Relaxed structures from a DFT study of Zn2SnO4 (P4122) with Ga on 3.12% of the Zn sites (7.7×10²⁰ cm⁻³); periodic array of neutral dopants, site beside 6 O, at the undoped r2SCAN lattice

They can include metastable forms, forms that only their symmetry keeps from distorting, and reference structures, such as a clean host or a free molecule. Many lattices were held, and may come from another functional.

A doped cell (1 Ga, 64 O, 16 Sn and 31 Zn atoms), relaxed in r2SCAN on the undoped crystal's lattice:
112
Lattice="6.133 6.133 8.6148 6.133 -6.133 -8.6148 -6.133 6.133 -8.6148" pbc="T T T"
Zn 1.57 1.556 -13.998
Sn 3.064 -1.43 -12.922
O 1.558 -0.055 -12.873
O 2.931 -1.579 -10.847
Zn 1.38 0.003 -10.768
Sn 1.434 3.065 -10.769
O 0.059 1.564 -10.712
O 2.928 1.574 -10.689
Zn 4.58 -1.544 -9.703
Zn -1.551 4.558 -9.698
Zn 4.585 4.569 -9.702
O 1.565 0.059 -8.671
O 1.577 2.924 -8.697
O 4.571 0.053 -8.557
Zn 0 1.379 -8.615
Sn 3.068 1.431 -8.618
O 4.639 -3.257 -8.545
O -1.577 2.924 -8.532
O 4.557 2.937 -8.533
Zn 1.549 -1.547 -7.539
Zn 1.551 4.558 -7.532
O 6.094 -4.569 -6.614
Zn 4.757 0.006 -6.459
O -0.059 1.564 -6.518
O 3.21 1.576 -6.545
O 6.078 1.567 -6.518
Sn -1.434 3.065 -6.46
Sn 4.703 3.066 -6.46
Zn -1.379 6.13 -6.458
Sn 4.694 -3.058 -6.448
O 3.206 -1.582 -6.386
O 6.072 -1.57 -6.404
O -2.933 4.561 -6.383
O -0.061 4.568 -6.404
O 3.212 4.57 -6.385
O 6.066 4.581 -6.407
Zn 4.735 6.128 -6.435
Zn 1.558 1.555 -5.401
Zn 7.692 1.558 -5.383
Zn 1.551 7.689 -5.383
O 4.561 -2.936 -4.389
O 4.568 -0.059 -4.362
O -1.573 3.203 -4.384
O 4.554 3.207 -4.387
O -1.566 6.076 -4.365
O 4.571 6.082 -4.362
Sn 3.066 -1.43 -4.308
Zn 6.136 -1.374 -4.303
O 1.562 -0.051 -4.253
O 7.699 -0.057 -4.25
Sn 3.067 4.703 -4.307
Zn 6.133 4.75 -4.302
Zn -0.003 4.759 -4.312
O 1.565 6.074 -4.253
O 7.706 -2.93 -4.231
O 1.572 3.197 -4.225
O 7.707 3.206 -4.223
Zn 4.582 1.556 -3.232
Zn -1.559 7.691 -3.231
Zn 4.575 7.688 -3.214
O 2.921 -1.563 -2.23
O 6.194 -1.565 -2.21
O 9.066 -1.572 -2.232
Zn 1.398 -0.005 -2.179
Zn 7.512 -0.003 -2.157
Sn 1.439 3.075 -2.167
Sn 7.564 3.067 -2.152
O 0.061 4.563 -2.211
O 2.927 4.551 -2.229
O 6.193 4.57 -2.207
Zn 1.376 6.139 -2.156
Sn 1.43 9.199 -2.155
O 2.912 1.57 -2.066
O 6.19 1.562 -2.085
O 9.065 1.575 -2.063
O 0.055 7.7 -2.097
O 2.923 7.709 -2.07
O 0.039 1.564 -2.001
Zn 4.584 4.586 -1.076
O 7.713 0.044 -0.051
O 1.494 2.876 -0.069
O 7.727 2.93 -0.077
O 1.562 6.186 -0.058
O 1.576 9.07 -0.082
O 1.478 0.122 -0.028
O 10.788 0.122 0.028
Ga 0 1.421 0
Sn 3.077 1.428 -0.001
Zn 6.133 1.365 0
Sn 9.189 1.428 0.001
Zn 0 7.514 0
Sn 3.065 7.564 0.003
O 4.553 0.044 0.051
O 4.539 2.93 0.077
O 4.568 6.192 0.057
Zn 1.553 4.589 1.088
Zn 1.548 10.702 1.087
O 3.201 1.575 2.063
O 6.076 1.562 2.085
O 9.354 1.57 2.066
O 3.205 7.707 2.074
Sn 4.702 3.067 2.152
O 3.202 4.554 2.232
O 6.073 4.57 2.207
Zn 4.753 6.136 2.153
O 4.559 3.206 4.223
Sn 3.069 4.703 4.307
Zn 6.133 4.75 4.302
O 4.575 6.078 4.259
O 7.712 3.207 4.387
Zn 4.563 7.689 5.383
O 6.2 4.581 6.407

A doped cell (1 Ga, 64 O, 16 Sn and 31 Zn atoms), relaxed in r2SCAN on the undoped crystal's lattice:
112
Lattice="6.133 6.133 8.6148 6.133 -6.133 -8.6148 -6.133 6.133 -8.6148" pbc="T T T"
Ga 1.563 1.563 -13.999
O 1.574 0.011 -12.941
O 2.915 -1.551 -10.864
Sn 1.429 3.052 -10.761
Zn 1.381 -0.006 -10.736
O 0.061 1.551 -10.723
O 2.922 1.562 -10.688
Zn 4.579 -1.554 -9.692
Zn -1.558 4.575 -9.692
Zn 4.578 4.573 -9.691
O 1.565 0.059 -8.659
O 1.576 2.923 -8.697
O 4.571 0.053 -8.556
Zn -0.001 1.377 -8.61
Sn 3.07 1.43 -8.609
O 4.582 -3.218 -8.519
O -1.572 2.926 -8.536
O 4.558 2.929 -8.533
Zn 1.56 -1.554 -7.532
Zn 1.564 4.57 -7.539
Sn 4.703 -3.056 -6.451
Zn 4.752 0.004 -6.461
O -0.054 1.563 -6.516
O 3.209 1.577 -6.541
O 6.078 1.564 -6.513
Sn -1.427 3.062 -6.464
Sn 4.704 3.066 -6.46
Zn -1.352 6.11 -6.466
Zn 4.742 6.12 -6.463
O 6.144 -4.559 -6.442
O 3.209 -1.575 -6.377
O 6.085 -1.569 -6.392
O -2.922 4.565 -6.384
O -0.048 4.559 -6.406
O 3.209 4.558 -6.381
O 6.078 4.575 -6.4
Zn 1.56 1.56 -5.384
Zn 7.692 1.557 -5.387
Zn 1.557 7.692 -5.382
O 4.565 -2.922 -4.384
O 4.559 -0.048 -4.363
O -1.575 3.209 -4.391
O 4.558 3.209 -4.387
O -1.569 6.085 -4.377
O 4.575 6.078 -4.369
O 7.732 -3.024 -4.267
Sn 3.062 -1.427 -4.305
Zn 6.11 -1.352 -4.303
O 1.563 -0.054 -4.253
O 7.693 -0.077 -4.254
Sn -3.056 4.703 -4.317
Sn 3.066 4.704 -4.309
Zn 6.12 4.742 -4.305
Zn 0.004 4.752 -4.308
O 1.564 6.078 -4.256
O 1.577 3.209 -4.228
O 7.704 3.232 -4.232
Zn -1.554 1.56 -3.237
Zn 4.57 1.564 -3.23
Zn -1.549 7.688 -3.221
Zn 4.565 7.689 -3.227
O 9.049 -1.596 -2.254
O 2.926 -1.572 -2.232
O 6.196 -1.576 -2.228
Zn 1.377 -0.001 -2.159
Zn 7.513 -0.002 -2.151
Sn 1.43 3.07 -2.159
Sn 7.565 3.067 -2.156
O 0.053 4.571 -2.212
O 2.929 4.558 -2.235
O 6.196 4.578 -2.219
Zn 1.378 6.135 -2.155
Sn 1.43 9.201 -2.153
O 0.059 1.565 -2.109
O 2.923 1.576 -2.072
O 6.191 1.565 -2.098
O 9.063 1.58 -2.072
O 0.058 7.697 -2.096
O 2.925 7.709 -2.073
Zn 4.573 4.578 -1.077
O 7.698 0.058 -0.055
O 1.562 2.922 -0.08
O 7.713 2.93 -0.081
O 1.564 6.191 -0.057
O 1.576 9.058 -0.081
O 1.551 0.061 -0.045
Zn -0.006 1.381 -0.033
Sn 3.052 1.429 -0.007
Zn 6.131 1.38 -0.003
Sn 9.2 1.432 0.002
Zn 0.002 7.511 0.001
Sn 3.068 7.563 -0.001
O 4.557 0.063 0.074
O 10.711 0.063 0.066
O 4.537 2.916 0.101
O 4.571 6.188 0.056
Zn 1.555 4.584 1.068
Zn 1.556 10.698 1.073
O 3.109 1.599 2.113
O 6.056 1.56 2.101
O 9.365 1.571 2.078
O 3.207 7.709 2.073
Sn 4.707 3.077 2.16
O 3.202 4.551 2.236
O 6.078 4.571 2.212
Zn 4.761 6.138 2.151
O 4.551 3.202 4.225
O 4.571 6.078 4.249
Sn 3.077 4.707 4.301
Zn 6.138 4.761 4.31
O 7.709 3.207 4.388
O 6.188 4.571 6.405
